Calculated properties

diamond-cubic Ge (space group Fd-3m), Sb on Ge's site next to a vacancy of Ge, at the measured lattice, charge -2, spin 1/2, about Cs symmetry, nucleus: Ge with 3 Ge at 2.48 to 2.53 Å, with the most spin, mean of 2 alike by DD-PBE0 on HSE06 geometries (remark: probably depends on the cell's size) → local spin population from Voronoi analysis 0.125 electrons
rutile stannic oxide (space group P4₂/mnm), Nb-Al pair (NbSn–AlSn), charge +1, spin 1/2, about Cs symmetry, nucleus: Sn with 6 O at 2.01 to 2.22 Å, 2.22 Å from the atom with the most spin by r²SCAN on HSE06 geometries → local spin population from Voronoi analysis -0.006 electrons
bixbyite indium(III) oxide (space group Ia3̄), Ag-for-In substitution (AgIn), charge -1, spin 1/2, on the In site with 6 O at a mean 2.19 Å, about C2 symmetry, nucleus: Ag with 6 O at 2.12 to 2.52 Å, part of the defect and with the most spin by DD-PBE0 on HSE06 geometries → local spin population from Voronoi analysis 0.508 electrons
Si (silicon), Te-Pt pair (TeSi–PtSi), charge +1, spin 1/2, about Cs symmetry, nucleus: Si with 1 Pt at 2.32 Å and 3 Si at 2.33 to 2.41 Å, 2.32 Å from the atom with the most spin, mean of 2 alike by HSE → local spin population from Voronoi analysis 0.065 electrons, integrated s spin density inside the atomic PAW sphere 0.003 electrons, net p-electron spin within the atom's projector augmented-wave sphere 0.015 electrons, d contribution to the site's PAW-sphere spin magnetisation 0.004 electrons
monoclinic HfO2 (space group P21/c), Nb on Hf's site next to a vacancy of O, charge 0, spin 1/2, on the O site with 4 Hf at a mean 2.20 Å, about C1 symmetry, nucleus: O with 1 Nb at 2.04 Å and 2 Hf at 2.05 to 2.11 Å, 2.04 Å from the atom with the most spin by r²SCAN on HSE06 geometries → local spin population from Voronoi analysis 0.049 electrons
4H-SiC (space group P63mc), interstitial Pt, 4H polytype, charge -1, spin 1/2, about C1 symmetry, nucleus: Pt with 3 C at 2.01 to 2.30 Å and 5 Si at 2.13 to 2.60 Å, part of the defect, 2.13 Å from the atom with the most spin by r²SCAN on HSE06 geometries → local spin population from Voronoi analysis 0.002 electrons
GaP (gallium(III) phosphide), Cr-for-Ga substitution (CrGa), charge -2, spin 5/2, about Td symmetry, nucleus: Ga with 4 P at 2.31 to 2.38 Å, 3.83 Å from the atom with the most spin, mean of 12 alike by r²SCAN on HSE06 geometries → local spin population from Voronoi analysis 0.029 electrons
Si₂N₂O (disilicon dinitride oxide) (space group Cmc2₁), N-C pair (NO–CN), charge +1, spin 1/2, about C1 symmetry, nucleus: Si with 4 N at 1.69 to 1.87 Å, 1.87 Å from the atom with the most spin by HSE → local spin population from Voronoi analysis 0.004 electrons, integrated s spin density inside the atomic PAW sphere -0.002 electrons, net p-electron spin within the atom's projector augmented-wave sphere -0.004 electrons, d contribution to the site's PAW-sphere spin magnetisation 0.003 electrons
InP (indium(III) phosphide), vacancy-Se pair (VIn–SeP), charge -1, spin 1/2, about Cs symmetry, nucleus: In with 4 P at 2.54 to 2.57 Å, 2.55 Å from the atom with the most spin, mean of 2 alike by HSE → local spin population from Voronoi analysis 0.004 electrons, integrated s spin density inside the atomic PAW sphere -0.004 electrons, net p-electron spin within the atom's projector augmented-wave sphere -0.004 electrons, d contribution to the site's PAW-sphere spin magnetisation 0.010 electrons
alpha-quartz germania (space group P3₁21), Hf-Hf pair (HfGe–HfGe), charge +1, spin 1/2, about C1 symmetry, nucleus: Ge with 4 O at 1.72 to 1.75 Å, 3.68 Å from the atom with the most spin by DD-PBE0 on HSE06 geometries (remark: a lower, rearranged state exists) → local spin population from Voronoi analysis 0.000 electrons
monoclinic ZrO2 (space group P21/c), Ga on Zr's site next to Nb on Zr's site, charge -1, spin 1/2, about C1 symmetry, nucleus: O with 1 Nb at 2.00 Å and 2 Zr at 2.10 to 2.14 Å, 2.0 Å from the atom with the most spin by r²SCAN on HSE06 geometries → local spin population from Voronoi analysis 0.023 electrons
AlN (aluminum nitride), Tc-for-Al substitution (TcAl), charge -1, spin 5/2, about C3v symmetry, nucleus: Tc with 4 N at 2.14 to 2.15 Å, part of the defect and with the most spin by HSE → local spin population from Voronoi analysis 3.782 electrons, integrated s spin density inside the atomic PAW sphere 0.016 electrons, net p-electron spin within the atom's projector augmented-wave sphere 0.063 electrons, d contribution to the site's PAW-sphere spin magnetisation 3.163 electrons, Nf↑ − Nf↓ in the atom's PAW sphere 0.001 electrons
beta-silicon nitride (space group P6₃/m), Re-for-Si substitution (ReSi), charge 0, spin 1/2, about Cs symmetry, nucleus: Si with 4 N at 1.72 to 1.73 Å, 5.28 Å from the atom with the most spin, mean of 2 alike by r²SCAN on HSE06 geometries → local spin population from Voronoi analysis 0.001 electrons
cubic Y2O3 (space group Ia-3), Al on Y's site next to Zr on Y's site, charge 0, spin 1/2, on the Y site with 6 O at a mean 2.28 Å and the Y site with 6 O at a mean 2.28 Å, about C1 symmetry, nucleus: Y with 6 O at 2.24 to 2.42 Å, with the most spin by PBEsol on HSE06 geometries → local spin population from Voronoi analysis 0.176 electrons
GaAs (gallium(III) arsenide), Sn-for-As substitution (SnAs), charge 0, spin 1/2, about C1 symmetry, nucleus: Sn with 4 Ga at 2.54 to 2.65 Å, part of the defect and with the most spin by DD-PBE0 on HSE06 geometries (remark: probably depends on the cell's size; sensitive to the k-mesh) → local spin population from Voronoi analysis 0.167 electrons
ordered Hf₀.₅Zr₀.₅O₂ (space group Pc), H-Y pair (Hᵢ–Y(Hf)), polar orthorhombic phase, Hf and Zr in alternate (001) planes, charge +1, spin 1/2, about C1 symmetry, nucleus: Hf with 7 O at 2.07 to 2.16 Å and 1 H at 2.42 Å, 3.22 Å from the atom with the most spin by r²SCAN on HSE06 geometries → local spin population from Voronoi analysis -0.005 electrons